Calculated properties

Q: What does PBE0 give for Zn5S2Te3 [R3m]?
A: The calculated band gap is 1.96 eV.

Q: What does PW91 give for Si2GeC [P-4m2]?
A: The volume is 15.4 Å³ per atom.